Computed values

Q: What does PBEsol on HSE06 geometries give for the Ta interstitial in zincblende gallium arsenide (charge +2, spin 3/2, about Td symmetry, nucleus: Ta with 4 Ga at 2.67 to 2.68 Å and 6 As at 2.84 Å, part of the defect and with the most spin) (remark: transition-metal guests' couplings missed their lab check; much of the isotropic part may be the PAW potential's error; the PAW potential made test molecules' isotropic parts too large; the orbital term is left out, and may be large; the isotropic part lacks core polarization)?
A: The isotropic hyperfine coupling constant of ¹⁸¹Ta is -89.2 MHz.